Simulation summary

## tetragonal CoNi<sub>8</sub> (I4/mmm, no. 139), Pt incorporated on the Ni sublattice (next to 1 Co and 11 Ni), 1 of 24 replaced
r²SCAN results
electronic DOS in a window of about ±0.4 eV centered on the Fermi energy: 1.072 states/eV per atom
spin polarisation near the Fermi level: -73.72 %
net spin magnetization integrated over the cell: 23.6 μ_B
highest spin moment of any atom: 2.091 μ_B

## β-Mn-type Mo<sub>3</sub>Al<sub>2</sub>C
SCAN results
electronic DOS in a window of about ±0.4 eV centered on the Fermi energy: 0.628 states/eV per atom

## cubic NiSi<sub>2</sub> (nickel disilicide) (Fm-3m, no. 225), Be incorporated on the Ni sublattice, 1 of 8 replaced
rMS-RPBEl results
electronic DOS in a window of about ±0.4 eV centered on the Fermi energy: 0.282 states/eV per atom

## AgAl7 (R-3m)
HSE06 results
electronic DOS in a window of about ±0.4 eV centered on the Fermi energy: 0.315 states/eV per atom